According to HSE06 + transition-state theory with a kT/h prefactor, an O vacancy near the interface of amorphous Al2O3 on bixbyite In2O3(001) (7.3 Å into the bixbyite In2O3 from interface 1, total charge +2, reaction: H in the O vacancy + H on a nearby anion → the vacancy + H2) (remark: one path at one site in one model; may include a change elsewhere in the stack; not checked against measurements) has a log10 of the ZPE-corrected forward rate constant in s⁻¹ at 125 °C of 4.0 and a log10 of the ZPE-corrected forward rate constant in s⁻¹ at 400 °C of 7.9.
According to RPBE + transition-state theory with a kT/h prefactor, a Si dangling bond (backed by three Si, a model of the Pb1 centre) near the interface of Si(001)/SiO2 interface (0.6 Å into the Si from interface 2, total charge 0, reaction: Si-H → bare Si + H in a nearby bond) (remark: one path at one site in one model; the same calculation in HSE06 missed its lab check) has a log10 of the ZPE-corrected forward rate constant in s⁻¹ at 125 °C of -16.9, a log10 of the ZPE-corrected forward rate constant in s⁻¹ at 400 °C of -4.5, a log10(k_reverse [s⁻¹]) at 125 °C, incl. ZPE of 6.2 and a log10(k_reverse [s⁻¹]) at 400 °C, incl. ZPE of 9.2.
According to LC-ωPBE + transition-state theory with a kT/h prefactor, a Si3≡Si• dangling bond near the Si2N2O/Si(001) interface (1.0 Å into the Si from interface 2, total charge 0, reaction: Si• + HF → Si-F + H) (remark: one path at one site in one model; a route with other bond changes is lower; the released atom ends up bonded, not free; an end point may not be fully relaxed; not checked against measurements) has a log10 of the ZPE-corrected forward rate constant in s⁻¹ at 125 °C of 0.1, a log10 of the ZPE-corrected forward rate constant in s⁻¹ at 400 °C of 5.6, a log10(k_reverse [s⁻¹]) at 125 °C, incl. ZPE of -8.1 and a log10(k_reverse [s⁻¹]) at 400 °C, incl. ZPE of 0.7.
According to r2SCAN+rVV10 + transition-state theory with a kT/h prefactor, ordinary Hf–O bond in the vicinity of the interface of amorphous HfO2 on amorphous In3GaZn2O8 (1.7 Å into the amorphous HfO2 from interface 2, total charge 0, reaction: Hf-O + H2 → Hf-H + H-O) (remark: one path at one site in one model; not checked against measurements) has a log10 of the ZPE-corrected forward rate constant in s⁻¹ at 125 °C of -1.0, a log10 of the ZPE-corrected forward rate constant in s⁻¹ at 400 °C of 4.9, a log10(k_reverse [s⁻¹]) at 125 °C, incl. ZPE of 8.4 and a log10(k_reverse [s⁻¹]) at 400 °C, incl. ZPE of 10.5.
According to HSE06 + transition-state theory with a kT/h prefactor, a silicon dangling bond back-bonded to three oxygen atoms near the interface of SiO2 with Si0.75Ge0.25(001) coherently strained to Si (3.6 Å into the amorphous SiO2 from interface 2, total charge 0, reaction: Si• + HF → Si-F + H) (remark: one path at one site in one model; the released atom ends up bonded, not free; not checked against measurements) has a log10 of the ZPE-corrected forward rate constant in s⁻¹ at 125 °C of 1.4 and a log10 of the ZPE-corrected forward rate constant in s⁻¹ at 400 °C of 6.3.
At the RPBE + transition-state theory with a kT/h prefactor level, an N dangling bond (backed by three Ga) near the interface of SiO2 on the polar faces of GaN (1.0 Å into the GaN from interface 2, the N face, (000-1), of GaN against SiO2, total charge 0, reaction: N• + H2 → N-H + H) (remark: one path at one site in one model; the reactants have a lower arrangement; not checked against measurements) shows a log10 of the ZPE-corrected forward rate constant in s⁻¹ at 125 °C of 10.5 and a log10 of the ZPE-corrected forward rate constant in s⁻¹ at 400 °C of 11.7.
At the HISS + transition-state theory with a kT/h prefactor level, a regular Si-O bond near the interface of HfO2/SiO2 on Si0.75Ge0.25(001) strained to Si (0.5 Å into the amorphous SiO2 from interface 1, the upper (001) face of Si0.75Ge0.25 against SiO2, total charge 0, reaction: Si-O + H2O → Si-OH + H-O) (remark: one path at one site in one model; may include a change elsewhere in the stack; not checked against measurements) shows a log10 of the ZPE-corrected forward rate constant in s⁻¹ at 125 °C of -21.3 and a log10 of the ZPE-corrected forward rate constant in s⁻¹ at 400 °C of -7.1.
According to HSE06 + transition-state theory with a kT/h prefactor, a missing oxygen atom near the interface of o-Hf0.5Zr0.5O2(100) on a-SiO2 (0.6 Å into the amorphous SiO2 from interface 1, total charge +1, reaction: H in the O vacancy → the vacancy + H on a nearby anion) (remark: one path at one site in one model; not checked against measurements) has a log10 of the ZPE-corrected forward rate constant in s⁻¹ at 125 °C of -16.3, a log10 of the ZPE-corrected forward rate constant in s⁻¹ at 400 °C of -4.1, a log10(k_reverse [s⁻¹]) at 125 °C, incl. ZPE of 8.4 and a log10(k_reverse [s⁻¹]) at 400 °C, incl. ZPE of 10.5.
According to RPBE + transition-state theory with a kT/h prefactor, a C dangling bond (backed by three Si) near the interface of SiO2 on the polar faces of 4H-SiC (0.8 Å into the 4H-SiC from interface 2, the C face, (000-1), of 4H-SiC against SiO2, total charge 0, reaction: C-H → bare C + H on a nearby anion) (remark: one path at one site in one model; the same calculation in HSE06 missed its lab check) has a log10 of the ZPE-corrected forward rate constant in s⁻¹ at 125 °C of -21.5, a log10 of the ZPE-corrected forward rate constant in s⁻¹ at 400 °C of -7.2, a log10(k_reverse [s⁻¹]) at 125 °C, incl. ZPE of 7.3 and a log10(k_reverse [s⁻¹]) at 400 °C, incl. ZPE of 9.8.
At the r2SCAN+rVV10 + transition-state theory with a kT/h prefactor level, an O vacancy near the interface of amorphous Al2O3 on amorphous InGaZnO4 (6.4 Å into the amorphous InGaZnO4 from interface 1, total charge 0, reaction: the O vacancy + H2 → 2 H on its cations) (remark: one path at one site in one model; an end point may not be fully relaxed; more than one step, with one saddle converged; not checked against measurements) shows a log10 of the ZPE-corrected forward rate constant in s⁻¹ at 125 °C of -4.9 and a log10 of the ZPE-corrected forward rate constant in s⁻¹ at 400 °C of 2.6.
According to LC-ωPBE + transition-state theory with a kT/h prefactor, Si_2O≡Si dangling bond near the Si(001)/Al2O3 interface (0.6 Å into the Si from interface 1, the upper (001) face of Si against Al2O3, total charge 0, reaction: Si• + H2 → Si-H + H) (remark: one path at one site in one model; the released atom ends up bonded, not free; may include a change elsewhere in the stack; the same calculation in HSE06 missed its lab check) has a log10 of the ZPE-corrected forward rate constant in s⁻¹ at 125 °C of 3.4 and a log10 of the ZPE-corrected forward rate constant in s⁻¹ at 400 °C of 7.5.
According to HISS + transition-state theory with a kT/h prefactor, oxygen vacancy near the a-Al2O3/a-SiO2 interface (2.6 Å into the amorphous Al2O3 from interface 1, total charge +1, reaction: H in the O vacancy → the vacancy + H on a nearby anion) (remark: one path at one site in one model; not checked against measurements) has a log10 of the ZPE-corrected forward rate constant in s⁻¹ at 125 °C of -35.5 and a log10 of the ZPE-corrected forward rate constant in s⁻¹ at 400 °C of -15.5.
According to HISS + transition-state theory with a kT/h prefactor, an As DB (backed by 2 Ga) near the Al2O3/GaAs(001) interface (As-terminated GaAs) (0.7 Å into the GaAs from interface 1, the upper As-terminated (001) face of GaAs against Al2O3, total charge 0, reaction: As• + H2 → As-H + H) (remark: one path at one site in one model; a route with other bond changes is lower; the released atom ends up bonded, not free; not checked against measurements) has a log10 of the ZPE-corrected forward rate constant in s⁻¹ at 125 °C of 6.9 and a log10 of the ZPE-corrected forward rate constant in s⁻¹ at 400 °C of 9.6.
According to HISS + transition-state theory with a kT/h prefactor, an N(Si)2 dangling-bond defect near the Si(001)/Si3N4 interface (1.6 Å into the amorphous Si3N4 from interface 1, total charge 0, reaction: N• + H2 → N-H + H) (remark: one path at one site in one model; the dangling bond's spin starts on another atom; the bonds that change differ from those named; not checked against measurements) has a log10 of the ZPE-corrected forward rate constant in s⁻¹ at 125 °C of -3.5, a log10 of the ZPE-corrected forward rate constant in s⁻¹ at 400 °C of 3.4, a log10(k_reverse [s⁻¹]) at 125 °C, incl. ZPE of 0.2 and a log10(k_reverse [s⁻¹]) at 400 °C, incl. ZPE of 5.7.
At the r2SCAN+rVV10 + transition-state theory with a kT/h prefactor level, ordinary Zn–O bond in the vicinity of the interface of amorphous HfO2 on amorphous InGa3Zn2O8 (0.3 Å into the amorphous HfO2 from interface 1, total charge 0, reaction: Zn-O + H2O → Zn-OH + H-O) (remark: one path at one site in one model; not checked against measurements) shows a log10 of the ZPE-corrected forward rate constant in s⁻¹ at 125 °C of -0.7, a log10 of the ZPE-corrected forward rate constant in s⁻¹ at 400 °C of 5.1, a log10(k_reverse [s⁻¹]) at 125 °C, incl. ZPE of 3.3 and a log10(k_reverse [s⁻¹]) at 400 °C, incl. ZPE of 7.4.
At the HISS + transition-state theory with a kT/h prefactor level, an ordinary Si-O bond in the near-interface region of a-SiO2 on a-InGaZnO4, model 2 (2.1 Å into the amorphous SiO2 from interface 1, total charge 0, reaction: Si-O + H2O → Si-OH + H-O) (remark: one path at one site in one model; may include a change elsewhere in the stack; not checked against measurements) shows a log10 of the ZPE-corrected forward rate constant in s⁻¹ at 125 °C of -8.1, a log10 of the ZPE-corrected forward rate constant in s⁻¹ at 400 °C of 0.7, a log10(k_reverse [s⁻¹]) at 125 °C, incl. ZPE of -0.6 and a log10(k_reverse [s⁻¹]) at 400 °C, incl. ZPE of 5.2.